Calculated properties

Crystal; Space group; Case; Functional; Remark; Lowest phonon resonance frequency (sharp or broad resonance) in the scattering phase shifts [THz]
α-Al2O3; R-3c; Mo on Al's site, charge +3; PBEsol (partly with r²SCAN force constants) + T-matrix; "not checked against measurements; the defect's scattering is probably a little low; a charged defect's resonance can depend on the cell's size"; 4.1